Crystal  Symmetry  System  Theory  Remark  Result
hydrogen interstitial (H_i) in a-In-Ga-Zn-O with In:Ga:Zn = 10:1:1  -  -  HISS  a learned potential made the glass; not checked against measurements; leaves out levels buried in the valence band; some of its traps are shallow in r2SCAN, and may ionise in a larger cell  standard deviation over sites of the filled Kohn-Sham defect level (charge -1, as a hydroxyl beside two trapped electrons) 0.49 eV
TaP  I41md  free-standing 0.98 nm diameter [100] nanowire, 16 atoms per repeat, as Ta8P8, 300 K, current along the wire  r2SCAN  not checked against measurements; magnetic here, unlike the bulk, perhaps spuriously  ballistic conductance 1.73 G₀; ballistic conductance per cross-sectional area 0.177 ×10¹⁵ S/m²; ratio to the bulk's ballistic conductance per area 3.47; ratio to the bulk's conductivity (at the same constant relaxation time) 1.42; share of the ballistic conductance in the majority spin channel 62 %